the gas-phase protolysis Ir(hfac)(CO)2 + N2H4 → Ir(NH2NH)(CO)2 + Hhfac, Hhfac: hexafluoroacetylacetone (enol), hfac: hexafluoroacetylacetonate by PBE0-D3(BJ)//ωB97X-D3(BJ) (remark: the same calculation in ωB97M-V missed its lab check on activation energies) → transition-state enthalpy at 298 K (relative to the separated reactants, singlet path, step 1 of 2) 44.6 kJ/mol
cubic RuSi (ruthenium monosilicide) (space group Pm3̄m, cubic), Cd diffusion by exchange with a vacancy, Si-site substitutional–vacancy pair, vacancy also on the Si site by r2SCAN meta-GGA (remark: not checked against measurements; may not be converged with the cell's size) → solute-vacancy binding energy (positive if they attract) -0.24 eV
Co at the Cu(111)/Mo(110) coincidence interface, in place of the most compressed Cu, solute density 1 per 1.11 nm², commensurate at 10:8 surface cells, rotated through 5.3°, Mo lattice strained by 0.3% and -1.7% by r2SCAN meta-GGA (remark: not checked against measurements; an idealized interface, with no sites tried inside the Mo) → segregation energy from a substitutional site in bulk Cu (negative if bound) -0.01 eV
amorphous multicomponent oxide with In, Ga and Zn cations in a mole ratio of 3:2:1, metal with a share of the trapped electrons at an O vacancy (charge 0) by HSE06 on r2SCAN geometries (remark: such values missed their lab check, which had only other elements; a learned potential made the glass; some sites may ionize in a larger cell; some sites aren't minima in HSE06; some sites include a lasting rearrangement of the glass) → size of the quadrupole coupling C_Q of ¹¹⁵In (mean over the 9 sites where it's bonded to 5 O) 202 MHz